* interstitial H near the interface of amorphous Al2O3 on SnO(001), 5.3 Å into SnO from interface 2, charge +1 configuration bonded to 1 O, charge -1 configuration bonded to 2 Sn: r2SCAN+rVV10 (remark: one site in one model; the same calculation in HSE06 missed its lab check) defect effective U parameter centered on charge state 0 -0.30 eV
* interstitial hydrogen near the interface between SiO2 and Si(111), on the a-SiO2 side, 2.0 Å from interface 1, bonds: 1 O at charge +1, 1 Si at charge -1: HISS (remark: one site in one model; its rebonding leaves an atom further out short of a bond; the defect moves or rebonds away from this site; its depth differs with its charge; the same calculation in HSE06 missed its lab check) defect effective U parameter centered on charge state 0 0.43 eV
* a Ga vacancy near the interface of pseudomorphic Al0.25Ga0.75N on GaN(0001), 6.1 Å into the Al0.25Ga0.75N from interface 2, the N face, (000-1), of GaN against Al0.25Ga0.75N, at a site bonded to 4 N: hybrid DFT (HSE06) (remark: one site in one model; the defect moves or rebonds away from this site; includes a wider rearrangement of the stack; not converged with the cell's size; this method missed its lab check) defect effective U parameter centered on charge state +3 0.99 eV
* interstitial H near the interfaces of the HfO2/SiO2 stack on Si(001), d = 0.5 Å into a-SiO2 from the lower Si(001) interface (#4), bound to 1 O (q = +1) and to 1 Si (q = -1): hybrid DFT (HSE06) (remark: one site in one model; its rebonding leaves an atom further out short of a bond; its depth differs with its charge; this method missed its lab check) defect effective U parameter centered on charge state 0 -1.45 eV
* near-interface V_O in a ZrO2/SiO2/Si(001) heterostructure, in amorphous ZrO2, 3.7 Å away from interface 3, which is the second interface between SiO2 and ZrO2, with 3 bonds to Zr: TASK (remark: one site in one model; a lower structure may be missing; the same calculation in HSE06 missed its lab check) defect effective U parameter centered on charge state +1 -0.10 eV
* an O vacancy near the interface of amorphous Al2O3 on bixbyite In2O3(001), 3.0 Å into the amorphous Al2O3 from interface 1, at a site bonded to 3 Al: HISS (remark: one site in one model; not converged with the cell's size; a lower structure may be missing; the same calculation in HSE06 missed its lab check) defect effective U parameter centered on charge state +1 -2.80 eV
* a Si vacancy near the interface of nitrided SiO2 on the polar faces of 4H-SiC, 0.6 Å into the 4H-SiC from interface 1, the Si face, (0001), of 4H-SiC against nitrided SiO2, at a site bonded to 3 C + 1 N: HISS (remark: one site in one model; the same calculation in HSE06 missed its lab check) defect effective U parameter centered on charge state -3 0.63 eV
* interstitial H near the interface of nitrided SiO2 on Si0.75Ge0.25(110) strained to Si, on the a-SiO2 side, 5.1 Å from interface 2, bonds: 1 O at charge +1, 1 Si at charge -1: TASK (remark: one site in one model; its depth differs with its charge; the same calculation in HSE06 missed its lab check) defect effective U parameter centered on charge state 0 -1.69 eV